DFT results

Au6MgCu7 intermetallic [Amm2, #38] / DFT-PBEsol / formation energy: -0.07 eV per atom
Hg4Zn5CdS6Te4 [Cm, #8] / DFT-r2SCAN / formation energy: -0.49 eV per atom
Be6Hg2MgZn3Te12 [Cm, #8] / DFT-PBEsol / formation energy: -0.30 eV per atom
NiSn intermetallic [P6_3/mmc, #194] / r²SCAN+rVV10 / formation energy: -0.24 eV per atom; vs lab value: NiSn (phase not stated): formation enthalpy = -0.325 eV/atom (298 K)
CuClI [C2/m, #12] / DFT (LDA) (remark: doubtful: it includes the strain energy of another functional's geometry) / formation energy: -0.56 eV per atom
tantalum niobium boride Ta3Nb3B8 [P-1, #2] / rev-vdW-DF2 (remark: doubtful: it includes the strain energy of another functional's geometry) / formation energy: -0.78 eV per atom
chalcopyrite ZnSnAs2 [I-42d] / DFT-PBEsol / formation energy: -0.15 eV per atom; vs lab value: formation enthalpy = -58.6 kJ/mol, or -0.152 eV/atom
zirconium tin selenide ZrSnSe4 [Cmc2_1, #36], two-dimensional (2D) nanosheet, 1-layer / MS-PBEl (remark: doubtful: it includes the strain energy of another functional's geometry) / formation energy: -0.85 eV per atom
Au5Cu4Ga2 intermetallic [C2/m, #12] / DFT (LDA) (remark: doubtful: it includes the strain energy of another functional's geometry) / formation energy: -0.07 eV per atom
La4AsTe3 [I4/mmm, #139] / PBEsol+D3(BJ) (remark: doubtful: it includes the strain energy of another functional's geometry) / formation energy: -1.55 eV per atom
HfTi2Mo9 intermetallic [Immm, #71] / DFT-PBEsol / formation energy: -0.12 eV per atom
Sr2La2MgIn3 [R3m] / mBEEF (remark: doubtful: it includes the strain energy of another functional's geometry) / formation energy: -0.44 eV per atom
CdSbO2F [P2_1/m, #11] / SevenNet-0+D3(BJ) (machine-learned potential) / formation energy: -1.61 eV per atom
TiTe4 [P4/mcc] / DFT (LDA) / formation energy: -0.44 eV per atom
CoIrPt4Al8 intermetallic [C2/m, #12] / MACE-MPA-0 (machine-learned potential) / formation energy: -0.91 eV per atom
Pb2Ge5Se5Te2 [Imm2] / DFT-r2SCAN / formation energy: -0.22 eV per atom